Simulation summary

With HSE12s, we obtain for tetragonal SrAgAlGa5 (P4mm, No. 99) (remark: doubtful: the cell and its end members may not have kept one structure) an energy of mixing from SrAgAl6 and SrAgGa6 in the P4/mmm structure of 11.57 meV/atom.